DFT results

CoSi2 film grown by thermal ALD from sequential Co(CH2CHCH2)(CO)3 and Si3H8 exposures, in that order, on Si-terminated CoSi2(111), doses: 10 Pa for 2 s then 100 Pa for 10 s, with 5 s purges
functional: a mean-field microkinetic model on r²SCAN+rVV10//rev-vdW-DF2 (worse than guessing on published processes)
remark: this model missed its lab check; growth from the precursor alone may be false; the model has no sink for the precursor's carbon, so any that stays limits growth; no growth of CoSi2, with solid C favoured; that may be false, as this functional puts deposition too far uphill
net Co GPC at 200 °C: 0.14 atoms/nm²
net Si GPC at 200 °C: 0.29 atoms/nm²

Co(CH2CHCH2)(CO)3/Si3H8 thermal ALD of CoSi (Co(CH2CHCH2)(CO)3 dosed first) on Co/Si-terminated CoSi(100), doses: 10 Pa for 2 s then 100 Pa for 10 s, with 5 s purges
functional: a mean-field microkinetic model on r²SCAN+rVV10//rev-vdW-DF2 (worse than guessing on published processes)
remark: this model missed its lab check; growth from the precursor alone may be false; the model has no sink for the precursor's carbon, so any that stays limits growth; the slab's lower magnetic state isn't used; no growth of CoSi, with solid SiC favoured; that may be false, as this functional puts deposition too far uphill
net Co GPC at 300 °C: 0.034 atoms/nm²
net Si GPC at 300 °C: 0.068 atoms/nm²